Simulation summary

crystal & symmetry & case & functional & calculated band gap E$_g$ [eV] & experimental value \\
\hline
tetragonal V$_5$Mo$_2$ & I4/mmm & at 5 gigapascals & r²SCAN & 0.0 & - \\
ZrNbW2Ge2 & P4mm & on the lattice of ZrNbV2Ge2 & PBEsol & 0.0 & - \\
Rh5Ge3 & Cmmm & - & HSE06 & 0.0 & Rh5Ge3 (Pbam): band gap = 0 eV (a metal, no gap) \\
tetragonal Cd$_3$Zr & P4/mmm & - & HSE06 & 0.0 & - \\